First-principles data

V_O near the GeO2/Ge(001) interface, 0.6 Å into the amorphous GeO2 from interface 1, total charge 0, reaction: Ge-Ge + H2O → Ge-OH + H-Ge
functional: r2SCAN + harmonic transition-state theory
remark: one path at one site in one model; an end point may not be fully relaxed; may include a change elsewhere in the stack; only H's modes are counted, with one too many at the saddle; no tunnelling; not checked against measurements
kinetic isotope effect on the reverse rate, hydrogen over deuterium (at 125 °C): 0.5
kinetic isotope effect on the reverse rate, hydrogen over deuterium (at 400 °C): 0.7